{"formula": "InGaAl4N6", "sg": "R3", "xc": "PBE", "density [g cm⁻³]": 4.482, "mean distance to the closest neighbouring atom [angstrom]": 1.928, "unit-cell parameter a [angstrom]": 5.569, "cell parameter along the c axis [angstrom]": 15.58, "average nearest-neighbor distance around Ga (CN = 4) [angstrom]": 1.962, "average nearest-neighbor distance around In (CN = 4) [angstrom]": 2.136}
{"formula": "GeSb2Te4", "sg": "R3m", "xc": "optB88-vdW", "cell volume per atom [A^3/atom]": 33.4}
{"formula": "LiCuBr2", "sg": "Pmn2_1", "xc": "PBE0", "computed largest gap near EF [eV]": 3.935, "computed occupied-unoccupied gap [eV]": 3.935}
{"formula": "BiSbSeTe2", "sg": "R3m", "case": "ultrathin sheet, 2 layers", "xc": "r2SCAN", "remark": "doubtful", "VBM depth below vacuum [eV]": 4.92}
{"formula": "HfSiO4(1 1 0) surface", "sg": "F-43m", "case": "5.8 Å film", "xc": "PBE", "VBM depth below vacuum [eV]": 5.27}
{"formula": "WMoGe2", "case": "thin (10-10)-oriented layer, about 8 Å thick, with P for the outermost Ge", "xc": "PBE", "computed band gap [eV]": 0.00}
{"formula": "Nb2W2S4Te3Se", "case": "ultrathin sheet", "xc": "PBEsol+SOC", "remark": "doubtful", "work function [eV]": 5.60}
{"formula": "ZrTiN2(0 1 0) surface", "sg": "C2/m", "case": "14.0 Å film", "xc": "LDA", "mean density of states in a window of roughly ±0.2 eV centred on EF [states/eV per atom]": 0.393}